According to optB88-vdW//rev-vdW-DF2, tmeda* → CH₃N(CH₂)CH₂CH₂N(CH₃)CH₃* + H* on Co/Si-terminated CoSi₂(110) (tmeda: tetramethylethylenediamine) (remark: the same calculation in rev-vdW-DF2 missed its lab check) has an activation energy (Ea) relative to the adsorbed reactant state of 1.03 eV and an energy of the activated complex relative to the reactant in the gas phase of -0.58 eV.
At the optB88-vdW//rev-vdW-DF2 level, the reaction Ti(CH3)2Cp2* → Ti(CH3)2(Cp)* + (Cp)* on N/Ti-terminated TiN(100) (remark: the same calculation in rev-vdW-DF2 missed its lab check; DFT didn't follow the whole path) shows an activation energy (Ea) relative to the adsorbed reactant state of 1.18 eV and an energy of the activated complex relative to the reactant in the gas phase of 0.12 eV.
At the optB88-vdW//rev-vdW-DF2 level, the surface reaction Si₂Cl₆(ads) → 2 SiCl₃(ads) on Si-terminated C54-TiSi₂(111) with 8.8 CH₃ per nm² coadsorbed (supercell area of 1.36 nm²) (remark: the same calculation in rev-vdW-DF2 missed its lab check on clean surfaces' barriers; the surface itself rearranges; the layer rearranges into a higher form than its reference, and a lower one may exist; may include a further rebuilding of the surface; only an estimate, as no saddle converged) shows an activation energy (Ea) relative to the adsorbed reactant state of 4.80 eV and an energy of the activated complex relative to the reactant in the gas phase of 4.19 eV.
At the RPBE//rev-vdW-DF2 level, the reaction RuCl2(CO)3* → RuCl2(CO)2* + CO* on Ru(0001) precovered with 7.9 NH per nm² (1.02 nm² cell) (remark: the layer rearranges into a higher form than its reference, and a lower one may exist; the barrier may be too high, as the path starts above the reactants' lowest state) shows an activation energy (Ea) relative to the adsorbed reactant state of 0.47 eV.
At the rev-vdW-DF2 level, the reaction Al(N(CH3)2)2(Cp)* → Al(N(CH3)2)(Cp)* + N(CH3)2* on Al/Cu-terminated η2-CuAl(001) (axes b < c < a) (remark: this method missed its lab check; an adsorbate's ring lies on the surface, and has nearly left its metal) shows an activation energy (Ea) relative to the adsorbed reactant state of 0.79 eV.
At the RPBE//rev-vdW-DF2 level, the reaction Ir(C2H4)2(Cp)* → Ir(C2H4)(Cp)* + C2H4* on Ir(111) precovered with 3.7 NH per nm² (supercell area of 1.61 nm²) (remark: the layer has a lower arrangement that the search missed; the search may have missed a lower arrangement of the layer; a lower path, on which other bonds change too, may exist; DFT didn't follow the whole path) shows an activation energy (Ea) relative to the adsorbed reactant state of 2.36 eV and an energy of the activated complex relative to the reactant in the gas phase of 2.45 eV.
At the optB88-vdW//rev-vdW-DF2 level, the Nb(CH₂)(CH₃)₂Cl₂–H bond-breaking step Nb(CH₃)₃Cl₂* → Nb(CH₂)(CH₃)₂Cl₂* + H* on Si-terminated NbSi₂(10-12) with 3.3 N(CH₃)₂ nm⁻² preadsorbed (supercell area of 1.53 nm²) (remark: the same calculation in rev-vdW-DF2 missed its lab check on clean surfaces' barriers; the layer rearranges into a higher form than its reference, and a lower one may exist; the search may have missed a lower arrangement of the layer) shows an activation energy (Ea) relative to the adsorbed reactant state of 0.49 eV, an energy of the activated complex relative to the reactant in the gas phase of -0.28 eV and a difference in gas-referenced transition-state energy between the covered and clean surfaces (covered − clean) of 0.79 eV.
At the rev-vdW-DF2 level, bond cleavage in SiIN(CH₃)₂* to yield N(CH₃)₂* and SiI* on the Si-terminated HfSi(210) slab (bulk cell with b < c < a) (remark: this method missed its lab check) shows an activation energy (Ea) relative to the adsorbed reactant state of 0.85 eV.
At the r2SCAN+rVV10//rev-vdW-DF2 level, SiH₂Cl₂* ⟶ SiHCl₂* + H* on a 15.8 nm⁻² Si-precovered, Si-terminated PtSi(011) surface (b < a < c) (supercell area of 1.58 nm²) (remark: the same calculation in rev-vdW-DF2 missed its lab check on clean surfaces' barriers; the search may have missed a lower arrangement of the layer) shows an activation energy (Ea) relative to the adsorbed reactant state of 0.67 eV and an energy of the activated complex relative to the reactant in the gas phase of 0.24 eV.
At the optB88-vdW//rev-vdW-DF2 level, the reaction AlH(CH₃)₂* → Al(CH₃)₂* + H* on Al/Ni-terminated NiAl(110) precovered with 2.4 (Cp) per nm² (supercell area of 1.64 nm²) (remark: the same calculation in rev-vdW-DF2 missed its lab check on clean surfaces' barriers; the layer rearranges into a higher form than its reference, and a lower one may exist; the search may have missed a lower arrangement of the layer) shows an activation energy (Ea) relative to the adsorbed reactant state of 0.19 eV and an Ea,rev (from separately adsorbed products) of 0.19 eV.
At the r2SCAN+rVV10//rev-vdW-DF2 level, the reaction H2* → 2 H* on Mo(321) precovered with 1.8 C6H6 per nm² (1.67 nm² cell) (remark: the same calculation in rev-vdW-DF2 missed its lab check on clean surfaces' barriers; it may split as it lands) shows an activation energy (Ea) relative to the adsorbed reactant state of 0.00 eV.
According to RPBE//rev-vdW-DF2, the reaction TiCpCl3* → TiCl3* + (Cp)* on Al-terminated Al3Ti(110) precovered with 2.9 CH3CH(CH2)CH3 per nm² (1.4 nm² cell) (remark: the program warned about an electronic state; the barrier may be too high, as the path starts above the reactants' lowest state; the layer rearranges into a higher form than its reference, and a lower one may exist; the search may have missed a lower arrangement of the layer; the reactant is unbound in this method, so this means little) has an activation energy (Ea) relative to the adsorbed reactant state of 2.49 eV.